DFT results

Task: estimate the HSE03+SOC result for Ta2NbB4 (P1) (remark: doubtful: it includes the strain energy of another functional's geometry).
Answer: mixing enthalpy with respect to Immm Ta₃B₄ and Immm Nb₃B₄ -5.225 meV atom⁻¹